{"formula": "Cu (fcc) sigma-7 (321)[-111] symmetric tilt grain boundary with F solute", "case": "most stable interstitial site, one solute atom per 0.96 nm²", "xc": "r2SCAN", "remark": "this method missed its lab check", "energy change on moving the solute from a substitutional site in bulk Cu to the segregation site [eV]": -0.80}
{"formula": "bixbyite In2O3", "sg": "Ia-3", "case": "Mo on In's site next to interstitial H, on the In site with 6 O neighbours at a mean 2.19 Å, net spin 1 μB at charge +3 and 2 μB at charge +2", "xc": "HISS", "remark": "the pair isn't bound at some charges", "mass-weighted structural difference ΔQ = (Σ mi ΔR_i²)^½ between charge states +3 and +2 [amu^½ Å]": 2.13, "largest single-atom relaxation between charge states +3 and +2 [Å]": 0.20}
{"formula": "amorphous InGaO_x (In/Ga = 2/1)", "case": "O atom (bonded to 3 In and 1 Ga; 2.92 Å from the defect) at an O vacancy (charge 0; the missing O was bonded to 1 In and 2 Ga; nearest metals Ga at 1.7 Å, Ga at 2.0 Å, In at 2.4 Å, In at 2.9 Å and Ga at 3.7 Å)", "xc": "HSE06 on r²SCAN geometries", "remark": "such values missed their lab check; a learned potential made the glass; it may ionize in a larger cell", "nuclear quadrupole coupling constant C_Q of ¹⁷O [MHz]": 3.40}
{"formula": "ZnS", "sg": "P63mc", "case": "wurtzite structure, in shear on (0001) along [1-100], other stresses relaxed", "xc": "r2SCAN", "minimum eigenvalue of the acoustic tensor at 28% shear strain [GPa]": 3.8}